chlorine incorporated in place of oxygen in the amorphous InGaZnO₄ network, site-averaged
functional: HISS
remark: a learned potential made the glass; not checked against measurements; some of the neutral vacancies are shallow in r2SCAN, and may ionise in a larger cell
Fermi level, counted upwards from the conduction band minimum, at which the ion takes two electrons and parts into a neutral O vacancy and a distant ion (charge +1): 0.18 eV